DFT results

| Crystal | Symmetry | Theory | Remark | Enthalpy of mixing ΔH_mix from the P4mm end members K2Na2SSe and K2Na2OSe [meV/atom] |
|---|---|---|---|---|
| K4Na4SOSe2 | #107 | DFT (LDA) | doubtful: it includes the strain energy of another functional's geometry | 4.219 |